Simulation summary

Compound & Space group & Case & Method & Remark & Result \\
\hline
LaFeCN & P4/nmm & (1 0 0) surface plane, 5.4 Å film & HSE & - & calculated energy gap 0.0 eV \\
Rb2TcCl2Br4 & I4/mmm & - & GGA-PBEsol & - & mean atomic volume 29 Å3/atom \\
GeSi3C3Sn & P1 & As substituting for C (site 6 of 6), 1 in 12 & DFT-LDA & doubtful: it includes the strain energy of another functional's geometry & energy of substitution 0.6 eV \\
W2TiMoSe8 & Pmm2 & W_i^{0}, 24-atom cell & vdW-DF-cx & doubtful: the cells may differ in a second way, such as a distortion that only some of them made, so their differences needn't come from the stated change & density of states within about 0.4 eV of the Fermi energy 0.405 states/eV per atom \\
Ti2AlC MAX phase & - & Au_Ti, 1 in 16 & DFT-LDA & doubtful: it includes the strain energy of another functional's geometry & energy of substitution 3.3 eV \\
Ta6CrRu & I4/mmm & - & GGA-PBEsol & - & formation energy from the elements -0.1 eV per atom \\
Au (gold) & C2/m & - & GGA-PBEsol & doubtful & density of states within about 0.4 eV of the Fermi energy 0.249 states/eV per atom \\
Cd3ZnS3Te & Cm & (0 1 0) surface plane, 10.3 Å film & r²SCAN+SOC & doubtful: it includes the strain energy of another functional's geometry & surface energy 0.3 J/m^2 \\
Y2Ni4Ga3Si & P-4m2 & V_Y^{0}, 30-atom cell, from the pure elements & r²SCAN+rVV10 & - & formation enthalpy 4.7 eV \\
MgPtCuIn & F-43m & - & GGA-PBEsol & - & formation energy from the elements -0.4 eV per atom \\
CuI2O6 & P21 & - & HISS & doubtful & calculated max. energy gap near E_F 4.542 eV \\
Nb3Au2 & I4/mmm & Pb_Au, 1 in 10 & GGA-PBEsol & - & density of states within about 0.4 eV of the Fermi energy 0.598 states/eV per atom \\
Sn5S2Se8 & C2/m & two-dimensional crystal, 1 layer & HSE06+D3 & - & electron affinity χ 5.0 eV \\
HfRh2Ga & P4/mmm & - & r²SCAN & - & density of states within about 0.4 eV of the Fermi energy 0.443 states/eV per atom \\
Ga7Te10 & R32 & Fe_Te (site 1 of 5), 1 in 20 & GGA-PBEsol & - & average distance from the dopant site to its 3 nearest neighbors 2.462 Å; ΔV_atom/V_atom -7.478 % \\
TaMoC2 & P3 & Zr substituting for Ta (site 1 of 3), 1 in 9 & r²SCAN & - & cell length a 5.270 Å; lattice parameter c 5.873 Å; average distance from the dopant site to its 6 nearest neighbors 2.259 Å; ΔV_atom/V_atom 0.970 % \\